Relaxed structures from a DFT study of the reaction O-Co(iPr-amd)* + N2H4 → O-Co(NHNH2)* + HiPr-amd (co-reactant's ligand exchange; following O-H* + Co(iPr-amd)2 → O-Co(iPr-amd)* + HiPr-amd; the grafted Co is bonded to one O and one OH of the surface; iPr-amd = N,N'-diisopropylacetamidinato) on α-cristobalite SiO2(101) with 4.9 single silanols per nm²

They can include metastable forms and reference structures, such as a clean host or a free molecule. Learned potentials proposed many of the starting structures, and made any amorphous part.

A slab (CoH18N2O64Si32, net moment 3 μB), relaxed in r2SCAN+rVV10 with the first 40 atoms held:
117
Lattice="12.8567 0 0 -2.0524 12.6918 0 0 0 27.5" pbc="T T F"
H 7.08 2.814 6
H 3.353 5.987 6
H -0.375 9.16 6
H 8.755 12.333 6
H 1.73 0.184 6.474
H 10.859 3.357 6.474
H 7.132 6.53 6.474
H 3.405 9.703 6.474
O 5.86 1.102 7.332
O 2.133 4.275 7.332
O 11.262 7.448 7.332
O 7.535 10.621 7.332
Si 6.589 2.542 7.355
Si 2.862 5.715 7.355
Si -0.866 8.888 7.355
Si 8.264 12.061 7.355
Si 2.254 0.294 7.843
O 9.266 0.518 7.774
Si 11.383 3.467 7.843
O 5.539 3.691 7.774
Si 7.656 6.64 7.843
O 1.812 6.864 7.774
Si 3.929 9.813 7.843
O 10.942 10.037 7.774
O 0 2.816 7.898
O 9.129 5.989 7.898
O 5.402 9.162 7.898
O 1.675 12.335 7.898
Si 5.232 0.017 8.345
O 2.383 1.84 8.29
Si 1.505 3.19 8.345
O 11.512 5.013 8.29
Si 10.634 6.363 8.345
O 7.785 8.186 8.29
Si 6.907 9.536 8.345
O 4.058 11.358 8.29
O 7.806 2.577 8.414
O 4.078 5.75 8.414
O 0.351 8.923 8.414
O 9.48 12.096 8.414
Si 9.106 1.72 8.849
O 10.407 2.676 8.864
Si 5.379 4.895 8.85
O 6.681 5.849 8.864
Si 1.649 8.066 8.859
O 2.956 9.017 8.861
Si 10.777 11.236 8.855
O -0.778 12.193 8.863
O 5.27 0.638 9.841
O 1.524 3.804 9.837
O 10.653 7.002 9.824
O 6.928 10.182 9.821
O 8.909 1.146 10.345
O 10.55 10.659 10.344
O 5.196 4.33 10.353
O 1.452 7.506 10.361
Si 4.531 0.361 11.246
O 0.013 2.159 11.244
O 9.174 5.351 11.235
O 5.449 8.522 11.219
O 1.686 11.656 11.174
Si 0.839 3.555 11.273
Si 9.973 6.762 11.261
Si 6.245 9.931 11.252
O 3.57 1.611 11.601
O -0.155 4.785 11.602
O 8.956 7.97 11.592
O 5.227 11.143 11.581
Si 9.361 1.369 11.882
Si 5.648 4.559 11.889
Si 1.902 7.738 11.905
Si 11.045 10.85 11.878
O 3.376 7.118 12.15
O -0.356 10.216 12.081
O 10.816 0.737 12.161
O 7.114 3.948 12.174
O 9.489 2.934 12.252
O 5.754 6.123 12.274
O 2.01 9.29 12.301
O -1.708 12.421 12.251
Si 12.372 1.102 12.377
O 1.983 3.525 12.418
Si 8.668 4.316 12.38
O 11.126 6.761 12.394
Si 4.919 7.502 12.372
O 7.394 9.947 12.388
Si 1.17 10.684 12.41
O 5.654 0.319 12.453
Si -0.399 5.91 12.743
Si 8.718 9.088 12.743
O 8.261 0.624 12.81
Si 3.35 2.726 12.761
O 4.584 3.778 12.823
O 0.859 6.916 12.839
O 9.983 10.085 12.836
Si 5.016 12.234 12.753
O -0.25 1.779 13.845
O 8.916 4.99 13.846
O 5.146 8.215 13.824
O 1.371 11.441 13.778
H 6.061 8.236 14.137
H 0.621 1.627 14.231
O 3.203 1.982 14.193
H 9.835 4.977 14.151
O -0.75 5.173 14.157
O 8.357 8.355 14.153
H 4.745 10.565 14.22
O 4.84 11.526 14.204
H -0.387 4.291 14.291
H 8.726 7.478 14.303
Co 4.476 0.15 14.409
H 3.783 2.377 15.024
N 5.426 1.178 15.591
H 5.498 3.2 15.824
H 6.331 1.025 16.02
N 4.857 2.431 16
H 4.618 2.435 16.989

A slab (CoH18N2O64Si32, net moment 3 μB), relaxed in r2SCAN+rVV10 with the first 40 atoms held:
117
Lattice="12.8567 0 0 -2.0524 12.6918 0 0 0 27.5" pbc="T T F"
H 7.08 2.814 6
H 3.353 5.987 6
H -0.375 9.16 6
H 8.755 12.333 6
H 1.73 0.184 6.474
H 10.859 3.357 6.474
H 7.132 6.53 6.474
H 3.405 9.703 6.474
O 5.86 1.102 7.332
O 2.133 4.275 7.332
O 11.262 7.448 7.332
O 7.535 10.621 7.332
Si 6.589 2.542 7.355
Si 2.862 5.715 7.355
Si -0.866 8.888 7.355
Si 8.264 12.061 7.355
Si 2.254 0.294 7.843
O 9.266 0.518 7.774
Si 11.383 3.467 7.843
O 5.539 3.691 7.774
Si 7.656 6.64 7.843
O 1.812 6.864 7.774
Si 3.929 9.813 7.843
O 10.942 10.037 7.774
O 0 2.816 7.898
O 9.129 5.989 7.898
O 5.402 9.162 7.898
O 1.675 12.335 7.898
Si 5.232 0.017 8.345
O 2.383 1.84 8.29
Si 1.505 3.19 8.345
O 11.512 5.013 8.29
Si 10.634 6.363 8.345
O 7.785 8.186 8.29
Si 6.907 9.536 8.345
O 4.058 11.358 8.29
O 7.806 2.577 8.414
O 4.078 5.75 8.414
O 0.351 8.923 8.414
O 9.48 12.096 8.414
Si 1.647 8.069 8.849
Si 10.778 11.238 8.846
Si 9.104 1.719 8.855
O 10.408 2.673 8.866
Si 5.374 4.893 8.859
O 6.683 5.84 8.865
O 2.958 9.013 8.865
O -0.775 12.193 8.864
O 5.307 0.651 9.824
O 1.517 3.816 9.835
O 10.659 6.975 9.838
O 6.983 10.146 9.836
O 10.565 10.651 10.333
O 8.905 1.154 10.359
O 5.143 4.355 10.366
O 1.402 7.532 10.35
O 1.776 11.623 11.131
Si 4.613 0.339 11.241
O 5.598 8.392 11.219
O 0.069 2.165 11.269
Si 0.885 3.564 11.298
O 9.24 5.299 11.296
Si 10.032 6.714 11.296
Si 6.337 9.826 11.274
O 3.603 1.543 11.584
O 9.006 7.917 11.643
O 5.284 11.014 11.593
O -0.099 4.785 11.681
Si -1.752 10.859 11.843
Si 9.396 1.315 11.895
Si 5.639 4.496 11.903
Si 1.955 7.716 11.857
O 7.123 3.879 12.033
O 3.414 7.043 11.963
O -0.289 10.214 12.019
O 10.87 0.701 12.098
O -1.634 12.423 12.219
O 9.467 2.861 12.35
O 2.102 9.268 12.304
Si 1.235 10.659 12.335
O 5.767 0.296 12.39
Si 12.412 1.089 12.373
O 2.063 3.518 12.403
Si 8.651 4.254 12.393
O 5.734 6.034 12.399
O 11.201 6.739 12.411
Si 4.931 7.445 12.363
O 7.468 9.86 12.435
Si 5.055 12.16 12.699
O 8.366 0.463 12.824
Si 3.373 2.638 12.756
O 4.637 3.645 12.849
Si -0.308 5.931 12.811
Si 8.834 9.058 12.777
O 10.076 10.089 12.828
O 0.945 6.952 12.862
O 5.006 8.281 13.739
O 1.476 11.406 13.732
O 12.557 1.703 13.868
O 8.856 4.859 13.887
H 3.239 0.894 14.13
O 3.08 1.851 14.149
H 8.595 5.772 14.054
O 4.771 11.361 14.139
H 0.595 1.861 14.193
O 8.695 8.321 14.224
H 5.314 10.561 14.243
O -0.425 5.322 14.306
H 11.721 4.695 14.47
H 4.332 8.05 14.479
Co 2.867 10.611 14.696
H 9.337 8.565 14.892
H 2.381 7.481 15.45
N 3.257 7.959 15.657
N 3.032 9.338 15.992
H 3.69 7.477 16.44
H 2.597 9.409 16.906
